* ZrTi2InB (P4/mmm): r²SCAN colour CIELAB (L*) 79, colour CIELAB (a*) -5, colour CIELAB (b*) 1, colour CIELAB (C*) 5
* Ca2Pd3Au4 (Fmmm, #69): r²SCAN colour CIELAB (L*) 82, colour CIELAB (a*) -1, colour CIELAB (b*) 5, colour CIELAB (C*) 5
* MoRh2Zn (P4/mmm): r²SCAN colour CIELAB (L*) 83, colour CIELAB (a*) -4, colour CIELAB (b*) 1, colour CIELAB (C*) 4
* Li3Au (Fm-3m, #225): r²SCAN colour CIELAB (L*) 96, colour CIELAB (a*) 0.00, colour CIELAB (b*) 2, colour CIELAB (C*) 2
* VCrMn2 (Fm-3m, #225): r²SCAN colour CIELAB (L*) 77, colour CIELAB (a*) -2, colour CIELAB (b*) 3, colour CIELAB (C*) 3
* SrAu2Ge2 (I4/mmm): r²SCAN colour CIELAB (L*) 74, colour CIELAB (a*) -2, colour CIELAB (b*) -7, colour CIELAB (C*) 7
* LaPd4Au (F-43m, #216): r²SCAN colour CIELAB (L*) 78, colour CIELAB (a*) -3, colour CIELAB (b*) -1, colour CIELAB (C*) 3
* Ni4Rh4Cu (I4/mmm, #139): r²SCAN colour CIELAB (L*) 88, colour CIELAB (a*) 0.00, colour CIELAB (b*) 3, colour CIELAB (C*) 3
* Sc2Ir2Zn (Immm): r²SCAN colour CIELAB (L*) 73, colour CIELAB (a*) 3, colour CIELAB (b*) 0.00, colour CIELAB (C*) 3
* Ti6AlSn (P-6m2, #187): r²SCAN colour CIELAB (L*) 79, colour CIELAB (a*) 0.00, colour CIELAB (b*) 4, colour CIELAB (C*) 4
* Li2AuBi (F-43m, #216): r²SCAN colour CIELAB (L*) 69, colour CIELAB (a*) 2, colour CIELAB (b*) -5, colour CIELAB (C*) 5
* Mg4AlSn (P4/mmm, #123): r²SCAN colour CIELAB (L*) 81, colour CIELAB (a*) -4, colour CIELAB (b*) -9, colour CIELAB (C*) 9
* Sr2Au3Zn2 (Cmcm, #63): r²SCAN colour CIELAB (L*) 83, colour CIELAB (a*) -2, colour CIELAB (b*) 7, colour CIELAB (C*) 8
* ScIrIn5 (P4/mmm, #123): r²SCAN colour CIELAB (L*) 79, colour CIELAB (a*) 3, colour CIELAB (b*) 2, colour CIELAB (C*) 4
* Rh2PdInB (P4/mmm): r²SCAN colour CIELAB (L*) 79, colour CIELAB (a*) 0.00, colour CIELAB (b*) -3, colour CIELAB (C*) 3
* Ag2CuSnSe3S (Cm, #8): r2SCAN+rVV10 colour CIELAB (L*) 53, colour CIELAB (a*) 7, colour CIELAB (b*) 4, colour CIELAB (C*) 8
* Sr2Au4Ge3As (P-4m2): r²SCAN colour CIELAB (L*) 75, colour CIELAB (a*) 2, colour CIELAB (b*) 4, colour CIELAB (C*) 5
* Th3Tl5 (Cmcm): r²SCAN colour CIELAB (L*) 81, colour CIELAB (a*) -1, colour CIELAB (b*) 4, colour CIELAB (C*) 4
* PtB (P-1): r²SCAN colour CIELAB (L*) 73, colour CIELAB (a*) 1, colour CIELAB (b*) 1, colour CIELAB (C*) 2
* V2CoIr2CuAl2 (P-4m2, #115): r²SCAN colour CIELAB (L*) 74, colour CIELAB (a*) 0.00, colour CIELAB (b*) -6, colour CIELAB (C*) 6
* ErP (Fm-3m, #225): r²SCAN colour CIELAB (L*) 66, colour CIELAB (a*) 2, colour CIELAB (b*) 2, colour CIELAB (C*) 3
* Au6Zn2In (C2/m, #12): r²SCAN colour CIELAB (L*) 87, colour CIELAB (a*) 0.00, colour CIELAB (b*) 3, colour CIELAB (C*) 3
* LaPdPtGa2 (P4/nmm, #129): r²SCAN colour CIELAB (L*) 78, colour CIELAB (a*) 3, colour CIELAB (b*) 9, colour CIELAB (C*) 10
* Nb3V8In (P3m1, #156): r²SCAN colour CIELAB (L*) 81, colour CIELAB (a*) 1, colour CIELAB (b*) 0.00, colour CIELAB (C*) 1
* La4GaTeS2 (P2/m): r2SCAN+rVV10 colour CIELAB (L*) 63, colour CIELAB (a*) 4, colour CIELAB (b*) 11, colour CIELAB (C*) 12
* HfCo7 (P4/mmm, #123): r²SCAN colour CIELAB (L*) 82, colour CIELAB (a*) -1, colour CIELAB (b*) 2, colour CIELAB (C*) 2
* La2PtGa3 (Pmm2): r²SCAN colour CIELAB (L*) 72, colour CIELAB (a*) 0.00, colour CIELAB (b*) 3, colour CIELAB (C*) 3
* Y3Ag4Zn2 (Amm2, #38): r²SCAN colour CIELAB (L*) 81, colour CIELAB (a*) -6, colour CIELAB (b*) 2, colour CIELAB (C*) 6
* SrPd6As2 (P4/mmm, #123): r²SCAN colour CIELAB (L*) 79, colour CIELAB (a*) 1, colour CIELAB (b*) 0.00, colour CIELAB (C*) 1
* Nd2Te5 (Cmcm, #63): r2SCAN+rVV10 colour CIELAB (L*) 63, colour CIELAB (a*) 22, colour CIELAB (b*) -2, colour CIELAB (C*) 22
* Y2Pd3GaAl4 (P-4m2, #115): r²SCAN colour CIELAB (L*) 79, colour CIELAB (a*) 6, colour CIELAB (b*) 10, colour CIELAB (C*) 12
* Pt7Ag (Fm-3m, #225): r²SCAN colour CIELAB (L*) 89, colour CIELAB (a*) 0.00, colour CIELAB (b*) 6, colour CIELAB (C*) 6